According to LDA, Zr3NbAl2C2 (P3m1) has a computed band gap of 0.0 eV.
At the PBEsol+DMFT level, CoPd4In3 (P2/m) shows a computed band gap of 0.0 eV.
According to HSE12s, Cs3SeO4F (I4/mcm) has a computed band gap of 6.6 eV.
According to HSE06, Pd5Bi (Cmme) has a volume of 16 Å³ per atom.